LaSc$_2$Pd$_3$ in P4/mmm, no. 123
functional: r2SCAN meta-GGA
reflectivity (450 nm): 40 %
reflectivity (550 nm): 48 %
reflectivity (633 nm): 58 %
reflectivity (650 nm): 59 %